Calculated properties

Compound, Space group, Case, Theory, Remark, Result
amorphous oxide with a metal composition of In:Ga:Zn = 2:1:2, -, "O atom (bonded to 1 In, 1 Ga and 2 Zn; 3.53 Å from the defect) at interstitial H (charge +1; as a hydroxyl; nearest metals Zn at 2.4 Å, Zn at 2.4 Å, In at 2.5 Å, In at 2.6 Å and Ga at 2.7 Å)", HSE06 on r2SCAN geometries, such values missed their lab check; a learned potential made the glass, nuclear quadrupole coupling constant C_Q of ¹⁷O -1.39 MHz
the reaction Mo(CH2CHCH2)Cp(CO)2* + O* → Mo(cyclo[CCHCHCHCH])(CH2CHCH2)(CO)2* + OH* on Mo(321) precovered with 10.8 O per nm², -, 1.67 nm² cell, rev-vdW-DF2, this method missed its lab check on clean surfaces' barriers; an adsorbed state may be short-lived; it may split as it lands, activation energy E_a (reference: reactants adsorbed separately) 1.88 eV
one adsorbed Hf atom on an Al(100) substrate, -, -, r2SCAN+rVV10, this method missed its lab check on barriers, "ΔE_hop, easy direction 0.805 eV; activation barrier for atomic exchange between the adatom and the surface layer 0.244 eV"
aluminum nitride (AlN), -, "missing N atom adjacent to Ge incorporated on the Al sublattice, charge -3, spin 1/2, about Cs symmetry, nucleus: N with 3 Al at 1.79 to 1.81 Å, 2.72 Å from the atom with the most spin, mean of 2 alike", HSE06, -, isotropic part of the nitrogen-14 hyperfine tensor 23.3 MHz; ¹⁴N anisotropic hyperfine constant b (A∥ = a + 2b) 4.60 MHz; ¹⁴N quadrupole coupling constant e²qQ/h 0.29 MHz; nuclear quadrupole coupling asymmetry η 0.37; net spin within the atom's Voronoi cell 0.094 electrons; l = 0 projected spin population in the atom's PAW sphere 0.009 electrons
amorphous In-Ga-Zn oxide (In:Ga:Zn = 2:3:1), -, "O atom (bonded to 1 In and 3 Ga; to 1 In and 2 Ga without the defect; 2.59 Å from the defect) at interstitial H (charge -1; as H on metal; nearest metals Ga at 1.9 Å, Ga at 2.0 Å, In at 2.0 Å, Zn at 2.6 Å and In at 3.3 Å)", r2SCAN, "not checked against measurements; a learned potential made the glass; usually not the lowest form at this charge; without the cell's charged background, about 0.2 eV higher per unit of positive charge; with the core hole its sign may differ", "O 1s binding energy shift in the initial-state approximation, relative to the O mean in the pristine film -0.10 eV; change in the atom's initial-state O 1s binding energy on introducing the defect -0.04 eV"
H interstitial in amorphous In-Mg-O (In:Mg = 5:1), -, 145-atom sample no. 6, HSE06 (relaxed in HSE06), a learned potential made the glass; not checked against measurements; the RPA puts such levels lower in energy, energy below the CB edge at which the formation energies of the most stable +1 site and the most stable -1 site cross (hydride only for charge -1) -1.43 eV
the reaction CH3CCHC(CH2)O* → CH3CCHCCH2* + O* on Al/Cu-terminated θ-CuAl2(101), -, -, harmonic transition-state theory on rev-vdW-DF2, this method missed its lab check on barriers, "200 °C forward rate constant, log10(k/s⁻¹) 8.9; 300 °C forward rate constant, log10(k/s⁻¹) 9.6; 400 °C forward rate constant, log10(k/s⁻¹) 10.2; log₁₀(k_−1/s⁻¹), reverse step, per site with θ = 1 for each reacting adsorbate, T = 300 °C 0.9"
amorphous In-Zn-O with In:Zn = 2:1, -, "In atom (bonded to 5 O and 1 H; to 5 O without the defect; 1.98 Å from the defect) at two interstitial H from a split H2 (charge 0; as one H on metal and a hydroxyl; the metals nearest to either H are Zn at 1.8 Å, In at 2.0 Å, Zn at 2.5 Å, In at 2.6 Å and In at 2.6 Å)", HSE06 on r2SCAN geometries, "such values missed their lab check, which had only other elements; a learned potential made the glass", ¹¹⁵In nuclear quadrupole coupling constant (C_Q) -142 MHz
alpha-alumina, -, "Co incorporated on the Al sublattice, charge -1, spin 3/2, about C3 symmetry, nucleus: Al with 6 O at 1.81 to 1.99 Å, 3.18 Å from the atom with the most spin, mean of 3 alike", DD-PBE0 on HSE06 geometries, the isotropic part lacks core polarization, a_iso(²⁷Al) -0.20 MHz; b(²⁷Al) = (A_∥ − A_iso)/2 0.59 MHz
amorphous MgSiO3, -, "one H2O molecule, at one cell's bottleneck, in a ring of 1 Mg, 4 Si and 5 O atoms, centred 1.8 Å from the nearest atom of the undisturbed glass, closest contact H to O 1.57 Å", r2SCAN+rVV10, "not checked against measurements; a learned potential made the glass; bonds of the glass change; for the intact gas, which may also react with the glass; a lower path may be missing", "activation energy for permeation, from the gas phase to the top of the easiest path through the glass 1.47 eV; energy barrier for diffusion along the easiest path through the glass (highest point minus lowest-energy site) 2.87 eV; zero-point vibrational energy correction to the permeation barrier height 0.15 eV"
a-SiO2 (4.1 OH/nm²), -, "band of the twist of CH2 bonded to two C (mixed with the twist of CH2 bonded to C and N; the higher in wavenumber of 2 such; one mode per cell) at the reacting site after the step O-H* + SiMe3(NC4H8) → O-SiMe2(NC4H8)* + CH4, 1.5 nm² cell", rev-vdW-DF2, "not checked against measurements; one small patch, and a learned potential made the glass; the product may have lower forms", infrared band strength per cell for out-of-plane polarisation 10 km/mol
"aqueous ScF2(H2O)-NHSc(OH)2(H2O) + HF reaction (Sc–N cleavage, ScN cluster model)", -, "3 further explicit waters, etchant at 1 mol/L, a path on which the metal first binds the new group", LC-ωPBE-D3(BJ)/SMD//B3LYP-D4, "this method missed its lab check; the change with temperature is unreliable; the metal has fewer neighbors than in many solids, so may react far more easily than its film; the metal may hold too few waters; ωB97M-V's barriers on metals are below measured ones; forms with a further bridge, which can be much lower, were left out", "log10 k (Eyring, per bond, k in s⁻¹, 80 °C, 1 M etchant) 5.3"
beta-silicon nitride, "P6_3/m, No. 176", "Hf incorporated on the Si sublattice, charge -2", HSE06, its small supercell probably lowers the symmetry, interatomic separation r(Hf-N) for the 2 N atoms closest to Hf 1.99 Å; Hf–N bond-stretching stiffness for each of the 2 N atoms closest to Hf 17.1 eV/Å²; 3rd shortest Hf–N interatomic distance 2.03 Å; Hf–N bond-stretching force constant k (3rd closest N atom) 16.6 eV/Å²; 4th shortest Hf–N interatomic distance 2.09 Å; spring constant along the line from hafnium to the 4th closest nitrogen atom 11.0 eV/Å²
"aqueous Ge(OH)2-Si on an edge of a ten-atom cage cut from silicon and capped with H, as on a (100) face, with Si elsewhere", -, before any attack on the bond shown by the dash, B3LYP-D4/C-PCM, -, interatomic distance r(Ge-Si) for the bond to the departing group 2.410 Å
monoclinic hafnium oxide, -, "missing O atom adjacent to S incorporated on the O sublattice, charge -1, spin 1/2, on the O site with 3 Hf at a mean 2.08 Å and the O site with 3 Hf at a mean 2.08 Å, about C1 symmetry, nucleus: Hf with 5 O at 2.12 to 2.37 Å and 1 S at 2.37 Å, with the most spin", HSE06, "hardly checked against measurements for such a metal; this charge is never the stable one; the orbital term is left out, and may be large; the isotropic part lacks core polarization", principal component of A(¹⁷⁷Hf) with the smallest absolute value -3.13 MHz; ¹⁷⁷Hf principal hyperfine coupling constant (middle by magnitude) 15.9 MHz; ¹⁷⁷Hf A-tensor eigenvalue of largest magnitude 23.4 MHz
amorphous oxide with a metal composition of In:Ga:Zn = 4:1:1, -, "O atom (bonded to 3 In and 1 Ga; 3.34 Å from the defect) at an O vacancy holding two H (charge +2; as one H on metal and a hydroxyl; the missing O was bonded to 3 In and 1 Zn; nearest metals In at 2.1 Å, In at 2.3 Å, Zn at 2.3 Å, In at 2.6 Å and Ga at 3.3 Å)", HSE06 on r2SCAN geometries, such values missed their lab check; a learned potential made the glass, nuclear quadrupole coupling constant C_Q of ¹⁷O 2.47 MHz
SiO2/Si0.75Ge0.25(110) stack with the Si0.75Ge0.25 coherently strained to silicon, -, added Cl atom (bonded to 1 Si at 2.03 Å; 2.4 Å into the amorphous SiO2 from the interface) at a Si dangling bond (backed by two O and one Si) with added Cl (charge 0; 1.8 Å into the amorphous SiO2 from the interface) in a stack, PBEsol ΔSCF on HSE06 geometries, atoms' shifts narrowly missed their lab check; one small model of the interface, "Cl 2p3/2 line position on the binding-energy scale (Si0.75Ge0.25 VBM at zero, calibrated to one measured line) 199.39 eV"
hexagonal lanthanum oxide, -, "Y incorporated on the La sublattice adjacent to F incorporated on the O sublattice, charge +1, on the O site with 6 La at 2.73 Å", r2SCAN, -, Bader charge of one O atom 5.5 Å from the defect center -1.36 e
pristine rutile TiO2(110), -, "etch step *OH + *OH → *O + H2O(g) (H2O forming from OH and a neighbouring OH; once the site has reacted with 2 HCl), 1.15 nm² cell", RPBE//r2SCAN+rVV10, not checked against measurements; a better way to the gas may need less; sensitive to the slab's thickness, product desorption energy 0.75 eV
amorphous In-Zn oxide (In:Zn = 1:1), -, "O atom (bonded to 1 In and 2 Zn; 2.76 Å from the defect) at interstitial H (charge -1; as H on metal; nearest metals In at 1.8 Å, In at 2.7 Å, Zn at 2.9 Å, In at 2.9 Å and Zn at 3.5 Å)", HSE06 on r2SCAN geometries, such values missed their lab check; a learned potential made the glass; the structure isn't a minimum in HSE06; usually not the lowest form at this charge, nuclear quadrupole coupling constant C_Q of ¹⁷O 4.05 MHz
purple plague (AuAl2), "Fm-3m, No. 225", "vacancy-mediated migration of Ca, on Al's site, paired with a vacancy of Al", PBEsol on r2SCAN geometries, the same calculation in r2SCAN missed its lab check; may not be converged with the cell's size, diffusion activation energy at constant vacancy concentration 0.46 eV
CH3CH(CH3)OH* on hfac-precovered Ru(0001) (1.3 hfac/nm²), -, "1.59 nm² cell, hfac: hexafluoroacetylacetonate", optB88-vdW//rev-vdW-DF2, the same calculation in rev-vdW-DF2 missed its lab check on clean surfaces; the clean surface's cell may differ in width, adsorption energy penalty vs. the clean surface (positive = weaker binding) -0.61 eV
bulk CdTe (F-43m) in which 6.25% of the tellurium sites are occupied by chlorine (impurity density 9.0×10²⁰ cm⁻³), -, "periodic array of neutral dopants, at the undoped r2SCAN+rVV10 lattice, no spin-orbit coupling", LAK on r2SCAN geometries, not checked against measurements, Fermi level position above the conduction band edge of the undoped host in the rigid-band approximation (RBA) at the same electron count 1.097 eV; N(E_F) of the undoped host with rigid bands filled to the same electron concentration 5e+21 per eV per cm³
Ga-site W with added H close to the a-SiO2/a-InGaZnO4 interface, -, 0.3 Å into the amorphous InGaZnO4 from interface 1, HISS, one site in one model; the passivant doesn't stay bonded at the defect; includes a wider rearrangement of the stack; not checked against measurements, "binding energy with respect to atomic H (positive = exothermic binding), q = +1 → +1 2.00 eV"
a free-standing (100) film of 6 cation layers cut from β (C2/m) Ga2O3, -, "indexed on a 12.2 × 3.0 × 5.8 Å cell, 2×1 cell, bare, doped with 1 Mg for Ga and 1 interstitial H per 35 Å² cell, dopants in the middle layers", LDA on r2SCAN+rVV10 geometries, not checked against measurements, solution energy (taking up rock-salt MgO and H2O and giving off β-Ga2O3) -0.183 eV per Mg; vacuum-level step change abs(ΔE_vac(doped) − ΔE_vac(undoped)) 0.18 eV
MoC, P-6m2, "Mn migration by the vacancy mechanism, on C's site, paired with a vacancy of C", r2SCAN, -, QTAIM (Bader) net atomic charge of Mn at the saddle point -0.23 e; μ(Mn) at the transition state 0 μB; relaxation volume at the saddle point 9.7 Å³; minimum Mn-C distance at the transition state 2.10 Å; minimum Mn-Mo distance at the transition state 2.21 Å
Ga2O3 with an amorphous structure, -, "O atom (neighbours Ga at 1.82 Å (which has 4 O), Ga at 1.90 Å (6 O), Ga at 1.96 Å (6 O)), defect-free, quenched sample 8, 1 eV broadening, energy scale calibrated to ZnO's measured peak", LAK with a full core hole on r2SCAN geometries, such values missed their lab check; a learned potential made the glass, "O K-edge XANES onset energy at σ = 0.25 Mb 532.76 eV; E_centroid (O K-edge XAS, 528–548 eV) 539.24 eV; O K-edge XAS peak position (1st of 2 peaks) 535.1 eV; O K-edge absorption peak energy (2nd of 2 peaks) 539.1 eV"
amorphous-phase Al3O3N, -, "reaction Al-O + H2 → Al-H + H-O of one molecule with one Al-O bond, at one 1.9 Å bond picked for a low transition state, with the attacked Al bonded to 5 O, and the leaving O to 3 Al at angles of 122° and 145° to the bond", PBE0-D3(BJ) on r2SCAN+rVV10 geometries, a learned potential made the glass; the molecule falls apart with no barrier, calculated cell bandgap at the Γ point after the reaction 5.57 eV
I adsorbed as a single atom on Rh(111) carrying 1.9 C5H4CH3 fragments/nm², -, 1.57 nm² cell, rev-vdW-DF2, this method missed its lab check on clean surfaces; the clean surface's cell may differ in width, adsorption energy penalty vs. the clean surface (positive = weaker binding) 0.05 eV
"a single Pd adatom on Si(100)-(2×1), with one H on each dimer atom", -, including any reaction with the surface, r2SCAN+rVV10, "this method missed its lab check; an atom lies within the surface; it reacts with the surface, and a lower structure may well be missing", "atomic binding energy to the surface, referenced to the atom in vacuum (positive if bound) 4.06 eV"
H2PO4⁻ pathway for Si–N cleavage of the SiO_xN_y model cluster Si(OSiH3)3-NHSiH3 in water, -, "3 further explicit waters, etchant at 1 mol/L, associative path", ωB97M-V/SMD//B3LYP-D4, this method missed its lab check; ωB97M-V's Si-N barriers are far below those from measured etch rates, "in vacuo electronic energy contribution to the free energy of activation at 25 °C -84.7 kJ/mol; continuum solvation correction ΔΔG_solv to the free-energy barrier at 25 °C 75.5 kJ/mol; ZPE correction to the activation free energy at 25 °C 6.1 kJ/mol; ΔH‡_thermal (25 °C, excl. ZPE) -6.4 kJ/mol; entropic contribution (−TΔS‡) to the Gibbs free energy of activation at 25 °C 74.7 kJ/mol"
monoclinic ZrO2, P21/c, "Nb on Zr's site, charge -1, spin 1, about C1 symmetry, nucleus: O with 3 Zr at 2.15 to 2.22 Å and 1 Nb at 2.28 Å, 2.28 Å from the atom with the most spin", r2SCAN on HSE06 geometries, in a test radical the isotropic part was over 25% off the all-electron value, isotropic hyperfine parameter a for ¹⁷O -1.64 MHz; ¹⁷O dipolar hyperfine coupling T (A∥ = a_iso + 2T) 1.37 MHz